Simulation summary

| Crystal | Space group | System | Functional | Remark | Work function [eV] | lab value |
|---|---|---|---|---|---|---|
| TiCu2 | P6/mmm | (10-10) surface, 7.3 Å film | optB86b-vdW | - | 4.95 | - |
| Y$_2$RuFe$_3$ | P6$_3$/mmc | (10$\bar{1}$0) facet, thickness t = 13.1 Å | DFT-PBEsol | - | 2.98 | - |
| PtCuAl | - | (110)-oriented film, thickness ≈ 8 Å, Ag substituted for the outermost Cu | DFT-r2SCAN | - | 4.31 | - |
| Ba$_2$GaSnAs | P2$_1$/m | (100) facet, thickness t = 22.6 Å | DFT-PBEsol | - | 2.99 | - |
| Sc6TaO12 | R-3 | (10-11) surface, 11.8 Å film | GAM | - | 6.53 | - |
| Mg$_3$NiIn$_3$Ge$_2$ | P$\bar{6}$2m | (10$\bar{1}$0) facet, thickness t = 18.8 Å | DFT-HSE06 | doubtful | 3.98 | - |
| Mg$_2$NiGa$_3$ | - | (010)-oriented film, ca. 8 Å thick, in the ordered crystal's own setting, outermost Mg sites occupied by Cd | DFT-r2SCAN | - | 4.19 | - |
| Pd$_2$AuCu$_3$ | P4/mmm | (110) facet, thickness t = 8.6 Å | HSE12s | doubtful | 4.80 | - |
| V$_2$CuGa | P2$_1$/m | (001) facet, thickness t = 8.3 Å | HISS | - | 5.28 | - |
| RhIr$_2$Te$_6$ | C2/m | (100) facet, thickness t = 10.0 Å | DFT (LDA) | - | 4.88 | - |
| WCr$_2$ | P6$_3$/mmc | (10$\bar{1}$0) facet, thickness t = 12.4 Å | DFT-r2SCAN | - | 4.47 | - |
| TaPt$_2$Ni | Pmmn | (100) facet, thickness t = 4.4 Å | DFT-r2SCAN | - | 5.12 | - |
| ScPdIn2 | - | (001) film, about 11 Å thick (on the ordered crystal's own axes), with Sn for the outermost In | DFT-HSE06 | - | 4.52 | - |
| Sc$_2$GaSn$_3$ | I4$_1$/amd | (001) facet, thickness t = 15.1 Å | DFT-PBEsol | - | 4.13 | - |
| Sc4WRu5 | P4/mmm | (110) surface, 6.6 Å film | DFT-PBEsol | - | 4.36 | - |
| Cu$_3$Ge (copper germanide) | Pm$\bar{3}$m | (311) facet, thickness t = 5.5 Å | GAM | - | 4.24 | Cu3Ge (ε1, orthorhombic, Pmmn): work function = 4.47 eV (film, epitaxial on c-plane sapphire, average, calibrated against HOPG, KPFM) |